{"compound": "rhombohedral Cd2 Se1 Te1", "space_group": "R-3m, #166", "method": "PET-OMAD-S (machine-learned potential)", "E_f [eV atom⁻¹]": -0.35}
{"compound": "hexagonal Ru2Ga intermetallic", "space_group": "P63/mmc, #194", "method": "MACE-MPA-0 (machine-learned potential)", "E_f [eV atom⁻¹]": 0.03}
{"compound": "rhombohedral C1 Si4", "space_group": "R-3m, #166", "method": "PET-OMAD-S (machine-learned potential)", "E_f [eV atom⁻¹]": 0.25}
{"compound": "monoclinic RuNbO4 (ruthenium niobium oxide)", "space_group": "P21/c, #14", "method": "DFT (PBE)", "E_f [eV atom⁻¹]": -1.85}
{"compound": "monoclinic Ge1 Ni4 Si3", "space_group": "Pm, #6", "method": "PET-OMat-S (machine-learned potential)", "E_f [eV atom⁻¹]": -0.42}
{"compound": "Cu2In3", "space_group": "C2/m", "method": "r2SCAN+D3(BJ)", "E_f [eV atom⁻¹]": 0.14}
{"compound": "tetragonal Ag2PdH4 (silver palladium hydride)", "space_group": "I4/mmm, #139", "method": "r2SCAN meta-GGA", "E_f [eV atom⁻¹]": 0.16}
{"compound": "monoclinic Ta2Nb4C3 (tantalum niobium carbide)", "space_group": "C2/m, #12", "system": "C2/m order with 44% unlike pairs", "method": "r2SCAN meta-GGA", "remark": "doubtful: it includes the strain energy of another functional's geometry", "E_f [eV atom⁻¹]": -0.64}
{"compound": "Fe4Co3Mn", "space_group": "P4/mmm", "method": "AM05", "E_f [eV atom⁻¹]": 0.03}
{"compound": "Sr2HfNbO6", "space_group": "P4/mmm", "method": "r2SCAN meta-GGA", "E_f [eV atom⁻¹]": -3.33}
{"compound": "Sn2PbSi", "space_group": "R3m", "method": "LAK", "E_f [eV atom⁻¹]": 0.23}
{"compound": "WMo2VTe8", "space_group": "Pm", "method": "DFT-LDA", "remark": "doubtful: it includes the strain energy of another functional's geometry", "E_f [eV atom⁻¹]": -0.23}
{"compound": "Rh2Pt", "space_group": "R32", "method": "optB86b-vdW", "remark": "doubtful: it includes the strain energy of another functional's geometry", "E_f [eV atom⁻¹]": 0.06}
{"compound": "ZnSnO2", "space_group": "P4mm", "method": "DFT (PBE)", "remark": "doubtful: it includes the strain energy of another functional's geometry", "E_f [eV atom⁻¹]": -1.13}
{"compound": "rhombohedral O6 Te1 Tl6", "space_group": "R-3, #148", "method": "DFT (PBE)", "E_f [eV atom⁻¹]": -0.79}
{"compound": "Co2Ni3Cu3", "space_group": "P4mm", "method": "SCAN", "remark": "doubtful: it includes the strain energy of another functional's geometry", "E_f [eV atom⁻¹]": 0.02}
{"compound": "monoclinic Br1 I1 O6 Rb2", "space_group": "Cm, #8", "method": "DFT (PBEsol)", "remark": "doubtful", "E_f [eV atom⁻¹]": -0.94}
{"compound": "orthorhombic C1 Mg2 Na2 Te1", "space_group": "Pmm2, #25", "method": "PET-OMAD-S (machine-learned potential)", "E_f [eV atom⁻¹]": 0.08}
{"compound": "trigonal MoRu2Pt2Al4 intermetallic", "space_group": "P3m1, #156", "method": "PET-OMat-S (machine-learned potential)", "E_f [eV atom⁻¹]": -0.29}
{"compound": "rhombohedral Ge1 In1 S4 Sb1", "space_group": "R3m, #160", "method": "r2SCAN+rVV10", "E_f [eV atom⁻¹]": -0.46}
{"compound": "rhombohedral C1 Hf2 N2 Zr2", "space_group": "R3m, #160", "method": "SevenNet-l3i5 (machine-learned potential)", "E_f [eV atom⁻¹]": -1.28}
{"compound": "trigonal Ge1 Pb4 Sn1", "space_group": "P3m1, #156", "method": "DFT (PBE)", "E_f [eV atom⁻¹]": 0.20}
{"compound": "tetragonal WSe3 (tungsten triselenide)", "space_group": "P4/ncc, #130", "method": "revTPSS", "remark": "doubtful: it includes the strain energy of another functional's geometry", "E_f [eV atom⁻¹]": -0.02}
{"compound": "tetragonal Ba2FeTaO6 (barium iron tantalate)", "space_group": "P4/mmm, #123", "method": "r2SCAN meta-GGA", "remark": "doubtful: it includes the strain energy of another functional's geometry", "E_f [eV atom⁻¹]": -2.85}